Computed values

crystal; system; method; remark; result
Cs adatom on freestanding h-BN monolayer with a one-ring, six-atom pore, 6 rim atoms each bonded to one H; as adsorbed; r2SCAN+rVV10; this method missed its lab check; perpendicular distance from the mid-plane of the sheet 3.22 Å
single Re atom on free-standing graphene with a six-atom vacancy (one ring removed) whose 6 edge atoms are each terminated by one H; transition-state structure for through-plane migration across the sheet; r2SCAN+rVV10; -; "perpendicular distance from the mid-plane of the sheet 0.75 Å; Bader partial charge of rhenium 0.62 e; Hirshfeld moment on Re 2.37 μ_B; spin moment of the whole cell (N↑ − N↓) 3 μ_B; shortest Re-H distance 1.73 Å; shortest Re-C distance 2.01 Å"